DFT results

borophosphosilicate glass with three B and two P to 14 Si (modelled as Si28B6P4O75), reaction Si-O + NH3 → Si-NH2 + H-O of one molecule with one Si-O bond, at one 1.65 Å bond picked for a low product, with the attacked Si bonded to 4 O, and the leaving O to 1 P and 1 Si at an angle of 137° to the bond by transition-state theory on r2SCAN+rVV10 (remark: not checked against measurements; the glass is a bond-switching model; may be several orders of magnitude too high; rough, as the saddle's unstable mode wasn't resolved; no tunnelling or back reaction) → common logarithm of the rate constant in s⁻¹ at T = 25 °C, given a molecule neighboring the bond -2.3, log10 per-bond rate (s⁻¹, equilibrated with 1 bar of gas, 25 °C) -7.6
gas-phase silylation Ni(tmeda)Cl2 + Si2H6 → Ni(tmeda)(SiH3)Cl + SiH3Cl, tmeda: tetramethylethylenediamine by ωB97M-V//ωB97X-D3(BJ) → Eckart tunneling correction factor for the highest transition state on the singlet pathway at 100 °C 1, Eckart tunneling correction factor for the highest transition state on the singlet pathway at 200 °C 1, Eckart tunneling correction factor for the highest transition state on the singlet pathway at 300 °C 1, Eckart tunneling correction factor for the highest transition state on the singlet pathway at 400 °C 1